- reaction Ni(EtCp)2(g) + 2 SiH4(g) → NiSi2(s) + 2 cyclo[C(CHCH3)CHCHCHCH](g) + 5 H2(g): RPBE//rev-vdW-DF2 (remark: this method missed its lab check, putting depositions too far uphill) electronic reaction energy 0.10 eV, reaction free energy with each gas at 1 bar (200 °C) -2.63 eV, reaction free energy with each gas at 1 bar (300 °C) -3.11 eV, reaction free energy with each gas at 1 bar (400 °C) -3.61 eV
- hydroxylated monoclinic HfO2(-111), with 2.3 terminal OH and 2.3 bridging OH per nm², intact adsorbed CH2, coverage 0.76 per nm²: r2SCAN on r2SCAN+rVV10 geometries (remark: at best metastable, as a reacted form is lower; a bond of the surface opens) shift of the vacuum level by the adsorbate (relative to the adsorbate-free surface) 0.00 eV
- hexagonal lanthana [No. 164], defect pair of a nitrogen-for-oxygen substitution and a hydrogen interstitial defect (N_O–H_i), charge -1, spin 1/2, on the O site with 6 La at a mean 2.73 Å, about C3v symmetry, nucleus: La with 6 O at 2.36 to 2.78 Å, 1 H at 2.38 Å and 1 N at 2.83 Å, 2.38 Å from the atom with the most spin, mean of 3 alike: HSE06 (remark: hardly checked against measurements for such a metal; this charge is never the stable one; the orbital term is left out, and may be large; the isotropic part lacks core polarization) isotropic ¹³⁹La hyperfine coupling a -17.4 MHz, axial ¹³⁹La hyperfine coupling b (A∥ = a + 2b) 4.94 MHz
- W on Hf's site near the interface of amorphous HfO2 on amorphous InGaZn4O7, 0.6 Å into the amorphous HfO2 from interface 1, at a site bonded to 5 O: TASK (remark: one site in one model; one charge is only metastable; the same calculation in HSE06 missed its lab check) transition level above valence band of amorphous InGaZn4O7 (+2/+1) 2.37 eV